{"formula": "TlSe-type InGaSe2", "sg": "I4/mcm, #140", "case": "(100) surface plane, 8.1 Å thin film", "xc": "LDA", "work function [eV]": 5.15}
{"formula": "YCuO2", "sg": "C2/m, #12", "xc": "GGA-PBEsol", "volume [Å³ per atom]": 15.0}
{"formula": "Fe7GaAl4", "sg": "P-3m1, #164", "case": "(10-10) surface plane, 3.5 Å thin film", "xc": "HISS", "remark": "doubtful: it includes the strain energy of another functional's geometry", "surface energy [J/m²]": 1.88}
{"formula": "Rh8Sn", "sg": "I4/mmm, #139", "case": "(100) surface plane, 8.1 Å thin film", "xc": "r²SCAN", "work function [eV]": 4.30}